Simulation summary

SrScAgSeTe2 (Cmcm, orthorhombic) by DFT-PBEsol (remark: without LO-TO splitting) => highest optical phonon frequency at Γ 218 cm⁻¹
Cu2SiSe3 (Cmc21) by MACE-MPA-0 (machine-learned potential) (remark: without LO-TO splitting) => highest optical phonon frequency at Γ 385 cm⁻¹
Y2ZrSb3 (I4/mmm) by MACE-MPA-0 (machine-learned potential) (remark: without LO-TO splitting) => highest optical phonon frequency at Γ 179 cm⁻¹
ScPdNiGa (F-43m, cubic) by SevenNet-l3i5 (machine-learned potential) (remark: without LO-TO splitting) => highest optical phonon frequency at Γ 199 cm⁻¹
BaMgAsH (P4/nmm, tetragonal) by PET-OMat-S (machine-learned potential) (remark: without LO-TO splitting) => highest optical phonon frequency at Γ 803 cm⁻¹
RuRhCo (I4mm, tetragonal) by PET-OMat-S (machine-learned potential) (remark: without LO-TO splitting) => highest optical phonon frequency at Γ 252 cm⁻¹
Cs2HOCl (P21/m) by WC (remark: without LO-TO splitting) => highest optical phonon frequency at Γ 3544 cm⁻¹
Sr2Cu (C2/m) by SevenNet-l3i5 (machine-learned potential) (remark: without LO-TO splitting) => highest optical phonon frequency at Γ 218 cm⁻¹
RbK3Na2As2 (P3m1, trigonal) by DFT-PBEsol (remark: without LO-TO splitting) => highest optical phonon frequency at Γ 160 cm⁻¹
Hg3Zn2Te5 (C2, monoclinic) by SevenNet-l3i5 (machine-learned potential) (remark: without LO-TO splitting) => highest optical phonon frequency at Γ 164 cm⁻¹
PdAu8 (I4/mmm, tetragonal) by DFT-PBEsol (remark: without LO-TO splitting) => highest optical phonon frequency at Γ 154 cm⁻¹
NbSe5 (Cmcm, orthorhombic) by rVV10 (remark: without LO-TO splitting) => highest optical phonon frequency at Γ 299 cm⁻¹
MgPbS2 (R-3m, rhombohedral) by DFT-PBEsol (remark: without LO-TO splitting) => highest optical phonon frequency at Γ 260 cm⁻¹
BaAuGe2 (Cmcm, orthorhombic) by DFT-PBEsol (remark: without LO-TO splitting) => highest optical phonon frequency at Γ 201 cm⁻¹
In4GaP5 (I-4m2) by DFT-PBEsol (remark: without LO-TO splitting) => highest optical phonon frequency at Γ 342 cm⁻¹
Hf3Ni2Zn9 (Immm, orthorhombic) by PET-OMat-S (machine-learned potential) (remark: without LO-TO splitting) => highest optical phonon frequency at Γ 244 cm⁻¹
Sc2HfPd3Ge3 (Amm2, orthorhombic) by DFT-PBEsol (remark: without LO-TO splitting) => highest optical phonon frequency at Γ 259 cm⁻¹
Ga3NPSb (Cm, monoclinic) by MACE-MPA-0 (machine-learned potential) (remark: without LO-TO splitting) => highest optical phonon frequency at Γ 401 cm⁻¹
BaCaZnIn (F-43m) by PET-OMat-S (machine-learned potential) (remark: without LO-TO splitting) => highest optical phonon frequency at Γ 123 cm⁻¹
Sr5Se4Te (I4/m, tetragonal) by DFT-PBEsol (remark: without LO-TO splitting) => highest optical phonon frequency at Γ 170 cm⁻¹
Ti3WCo2 (P4/mmm) by EAM (force field) (remark: without LO-TO splitting) => highest optical phonon frequency at Γ 266 cm⁻¹
Ca2NiC2 (P-3m1, trigonal) by DFT-PBEsol (remark: without LO-TO splitting) => highest optical phonon frequency at Γ 1449 cm⁻¹
Pd3NiZn2 (Cmmm, orthorhombic) by DFT-PBEsol (remark: without LO-TO splitting) => highest optical phonon frequency at Γ 235 cm⁻¹
Pt2Pd7 (P-62m, hexagonal) by EAM (force field) (remark: without LO-TO splitting) => highest optical phonon frequency at Γ 198 cm⁻¹
Fe3Co2Pt (P-3m1, trigonal) by DFT-PBEsol (remark: without LO-TO splitting) => highest optical phonon frequency at Γ 283 cm⁻¹
Zr2Zn3 (P4/mbm, tetragonal) by MACE-MPA-0 (machine-learned potential) (remark: without LO-TO splitting) => highest optical phonon frequency at Γ 212 cm⁻¹
Y2NiZnO6 (R-3, rhombohedral) by CHGNet 0.3.0 (machine-learned potential) (remark: without LO-TO splitting) => highest optical phonon frequency at Γ 701 cm⁻¹
NbMo5 (C2/m) by DFT-PBEsol (remark: without LO-TO splitting) => highest optical phonon frequency at Γ 272 cm⁻¹
Nb2IrCo3 (P63/mmc, hexagonal) by MACE-MPA-0 (machine-learned potential) (remark: without LO-TO splitting) => highest optical phonon frequency at Γ 290 cm⁻¹
SrRhO6At (P312) by PET-MAD-S 1.6 (machine-learned potential) (remark: without LO-TO splitting) => highest optical phonon frequency at Γ 619 cm⁻¹
Pb2Cd2S3Te (Cm, monoclinic) by DFT-PBEsol (remark: without LO-TO splitting) => highest optical phonon frequency at Γ 228 cm⁻¹
LaNiGe (P63/mmc, hexagonal) by PET-OMat-S (machine-learned potential) (remark: without LO-TO splitting) => highest optical phonon frequency at Γ 230 cm⁻¹